Calculated properties

[binary-encounter-Bethe (BEB) theory on Hartree-Fock orbitals with an ωB97M-V threshold] gaseous Si(NH3), name: amminesilicon (remark: this method missed its lab check): peak electron-impact total ionization cross section (TICS) = 8.67 Å²
[binary-encounter-Bethe (BEB) theory on G0W0 levels//ωB97X-D3(BJ)] gaseous CoCp(C2Me2)(CO), name: (2-butyne)(carbonyl)(cyclopentadienyl)cobalt (remark: not checked against measurements): peak electron-impact total ionization cross section (TICS) = 30.0 Å², E(σ_max) for electron-impact ionization = 81 eV
[binary-encounter-Bethe (BEB) theory on G0W0 levels//ωB97X-D3(BJ)] gaseous Hf(NiPr2)(OMe)3, name: (diisopropylamido)trimethoxohafnium (remark: not checked against measurements): peak electron-impact total ionization cross section (TICS) = 40.2 Å², E(σ_max) for electron-impact ionization = 76 eV
[binary-encounter-Bethe (BEB) theory on G0W0 levels//ωB97X-D3(BJ)] gaseous GeH2(NMe2), name: (dimethylamido)dihydridogermanium (remark: this method missed its lab check): peak electron-impact total ionization cross section (TICS) = 13.2 Å²
[binary-encounter-Bethe (BEB) theory on Hartree-Fock orbitals with an ωB97M-V threshold] gaseous BiH, name: bismuth monohydride (remark: this method missed its lab check): peak electron-impact total ionization cross section (TICS) = 6.29 Å²
[binary-encounter-Bethe (BEB) theory on G0W0 levels//ωB97X-D3(BJ)] gaseous InCl(OH2), name: aquachloroindium (remark: this method missed its lab check): peak electron-impact total ionization cross section (TICS) = 10.8 Å²
[binary-encounter-Bethe (BEB) theory on Hartree-Fock orbitals with an ωB97M-V threshold] gaseous ZnEt(CF3), name: ethyl(trifluoromethyl)zinc (remark: this method missed its lab check): peak electron-impact total ionization cross section (TICS) = 12.0 Å²
[binary-encounter-Bethe (BEB) theory on G0W0 levels//ωB97X-D3(BJ)] gaseous Sb(tBu)Cl2, name: (tert-butyl)dichloroantimony (remark: this method missed its lab check): peak electron-impact total ionization cross section (TICS) = 23.1 Å²
[binary-encounter-Bethe (BEB) theory on G0W0 levels//ωB97X-D3(BJ)] gaseous GeF4, name: germanium tetrafluoride (remark: this method missed its lab check): peak electron-impact total ionization cross section (TICS) = 6.90 Å²
[binary-encounter-Bethe (BEB) theory on Hartree-Fock orbitals with an ωB97M-V threshold] gaseous Si(OH)(OtBu), name: (tert-butoxo)(hydroxo)silicon (remark: this method missed its lab check): peak electron-impact total ionization cross section (TICS) = 16.3 Å²
[binary-encounter-Bethe (BEB) theory on Hartree-Fock orbitals with an ωB97M-V threshold] gaseous SiClBr2I, name: dibromochloroiodosilane (remark: this method missed its lab check): peak electron-impact total ionization cross section (TICS) = 18.1 Å²
[binary-encounter-Bethe (BEB) theory on G0W0 levels//ωB97X-D3(BJ)] gaseous WF5(OiPr), name: pentafluoro(isopropoxo)tungsten (remark: not checked against measurements): peak electron-impact total ionization cross section (TICS) = 19.1 Å², E(σ_max) for electron-impact ionization = 100 eV
[binary-encounter-Bethe (BEB) theory on G0W0 levels//ωB97X-D3(BJ)] gaseous TiF4, name: titanium tetrafluoride (remark: not checked against measurements): peak electron-impact total ionization cross section (TICS) = 7.68 Å², E(σ_max) for electron-impact ionization = 119 eV
[binary-encounter-Bethe (BEB) theory on G0W0 levels//ωB97X-D3(BJ)] gaseous WSCl4, name: tetrachlorosulfidotungsten (remark: not checked against measurements): peak electron-impact total ionization cross section (TICS) = 22.1 Å², E(σ_max) for electron-impact ionization = 68 eV
[binary-encounter-Bethe (BEB) theory on Hartree-Fock orbitals with an ωB97M-V threshold] gaseous AsMe2(NHtBu), name: (tert-butylamino)dimethylarsine (remark: this method missed its lab check): peak electron-impact total ionization cross section (TICS) = 22.7 Å²
[binary-encounter-Bethe (BEB) theory on G0W0 levels//ωB97X-D3(BJ)] gaseous W(vtms)(CO)4, name: tetracarbonyl(vinyltrimethylsilane)tungsten (remark: not checked against measurements): peak electron-impact total ionization cross section (TICS) = 36.9 Å², E(σ_max) for electron-impact ionization = 76 eV
[binary-encounter-Bethe (BEB) theory on G0W0 levels//ωB97X-D3(BJ)] gaseous NbF2Cl2, name: dichlorodifluoroniobium (remark: not checked against measurements): peak electron-impact total ionization cross section (TICS) = 13.2 Å², E(σ_max) for electron-impact ionization = 82 eV
[binary-encounter-Bethe (BEB) theory on G0W0 levels//ωB97X-D3(BJ)] gaseous SiF3(dmp), name: (3-dimethylaminopropyl)trifluorosilane (remark: this method missed its lab check): peak electron-impact total ionization cross section (TICS) = 21.5 Å²
[binary-encounter-Bethe (BEB) theory on G0W0 levels//ωB97X-D3(BJ)] gaseous MoCp(NO), name: (cyclopentadienyl)(nitrosyl)molybdenum (remark: not checked against measurements; a ground state's spin is unsure; spin-contaminated): peak electron-impact total ionization cross section (TICS) = 22.2 Å², E(σ_max) for electron-impact ionization = 72 eV
[binary-encounter-Bethe (BEB) theory on G0W0 levels//ωB97X-D3(BJ)] gaseous InMe2I, name: iododimethylindium (remark: this method missed its lab check): peak electron-impact total ionization cross section (TICS) = 16.7 Å²
[binary-encounter-Bethe (BEB) theory on G0W0 levels//ωB97X-D3(BJ)] gaseous Sb(NCO)3, name: tris(isocyanato)antimony (remark: this method missed its lab check): peak electron-impact total ionization cross section (TICS) = 17.2 Å²